Computed values

When AgZn2AlTe4 in I-42m is calculated with GGA-PBEsol (remark: doubtful), the ε_∞ (isotropic average) is 9.222, the mean phonon thermal conductivity κ_ph at a temperature of 300 K is 5.362 W/mK, the lattice thermal conductivity perpendicular to the c axis at 300 K is 5.419 W/mK, the c-axis κ_lat at 300 K is 5.247 W/mK, the average κ_L at 300 K (isotopically pure) is 5.436 W/mK and the static refractive index n(0) averaged over directions is 3.037.
When Rb3BAs2 in C2/c (+5.4% shear strain between [001] and [010]) is calculated with HLE16, the ε_∞ (isotropic average) is 3.572 and the static refractive index n(0) averaged over directions is 1.890.
We ran GAM on PtTeClF in P-1 and found that its ε_∞ (isotropic average) is 7.660 and its static refractive index n(0) averaged over directions is 2.768.
We ran GGA-PBEsol on NaTlCdS2 in #12 (remark: doubtful) and found that its ε_∞ (isotropic average) is 6.704 and its static refractive index n(0) averaged over directions is 2.589.